DFT results

According to HISS, monoclinic PbZn2CdSe2Te2 in Cm, #8 (remark: doubtful: the cell and its end members may not have kept one structure) has a PbCd3Se2Te2–PbZn3Se2Te2 mixing energy (Cm endmembers as reference) of 7.040 meV/atom.